DFT results

formula, space group, system, method, computed band gap [eV]
Au3PO4, I-42m, -, HSE06 hybrid DFT, 0.00
TiNiAl6, C2/m, "C2/m site ordering, fraction of unlike pairs = 50%", HSE06 hybrid DFT, 0.00
TiCo6Si5, Cmmm, -, HSE06 hybrid DFT, 0.00
Cu5Ir, Cmmm, -, DFT (PBEsol), 0.00
ordered Sn2Ge0.5Si0.5C, Pm, under 8 GPa pressure, vdW-DF2, 0.00
Na2Al2As3, P21/c, +2.4% biaxial strain in the (010) plane, HSE06 hybrid DFT, 1.84
MoNi7, P-6m2, +0.5% biaxial strain in the (0001) plane, DFT-LDA, 0.00
NaLiBeGeSe4, I-4, -, vdW-DF3-opt1, 2.07